PBEsol gives Ga substituting for Si (site 3 of 3) in Sr2MnPt3Si4 [P-4m2] (12.5% Ga) a unit-cell edge length a of 4.224 Å, a lattice parameter c of 10.12 Å, a ⟨d⟩ from the doped site to its 5 NNs of 2.571 Å and a relative change in mean atomic volume of 1.435 %.